At the HSE06 on r2SCAN geometries level, an O atom (bonded to 2 In and 2 Ga; 3.51 Å from the defect) at an O vacancy with two H 2.1 and 4.1 Å away (charge +2; as one H on metal and a hydroxyl; the missing O was bonded to 1 In and 2 Ga; the metals nearest to the vacant site are Ga at 2.4 Å, In at 2.5 Å, Ga at 2.6 Å, In at 3.2 Å and In at 3.3 Å) in a-In–Ga–Zn–O with cation ratio In:Ga:Zn = 3:2:1 (remark: such values missed their lab check; a learned potential made the glass) shows an oxygen-17 quadrupolar coupling C_Q of -3.11 MHz. At the RPBE//rev-vdW-DF2 level, the reaction AlH2(iPr-amd)* → AlH2* + iPr-amd* on Co(0001) (iPr-amd: N,N'-diisopropylacetamidinate) (remark: only an estimate, as no saddle converged; a reactant or product has no intact minimum; further bonds break past the saddle) shows an activation barrier relative to the adsorbed reactant of 2.34 eV and an ETS relative to the gas-phase reactant of 2.25 eV. At the r2SCAN ΔSCF on r2SCAN+rVV10 geometries level, a Cl atom (in Cl3Hf; bonded to Hf; Cl-Hf 2.38 Å; one of 2 alike) of the adsorbed product of the step S-H* + HfCl4 → S-HfCl3* + HCl on Ge(100)-(2×1), with one SH and one H on each dimer, and every SH on the same side of the row (coverage 0.78 per nm²) (remark: its lab check passed, but had no case like this; the product may have lower forms) shows a Cl 2p3/2 binding energy (referenced to the vacuum level of the adsorbate-free surface, calibrated to one measured line) of 203.58 eV. According to HSE06 ΔSCF on r2SCAN geometries, the Mg-W pair (MgHf–WHf) in monoclinic HfO2 (charge 0, atom: W with 7 O at 1.82 to 2.22 Å, part of the defect) (remark: such values missed their lab check, which had only other elements) has a W 4f core-level shift with respect to W_Hf in the +2 charge state of -0.57 eV.